Calculated properties

We ran HSE06+rVV10 on r²SCAN+rVV10 geometries on one Ir atom on free-standing pristine hexagonal bilayer SiO2 (where it lands, in a periodic sheet of 84 atoms) and found that its highest occupied molecular orbital (HOMO) energy with respect to the vacuum on the atom's side of the sheet is -5.50 eV and its E_LUMO vs. vacuum level on the side with the atom is -3.38 eV.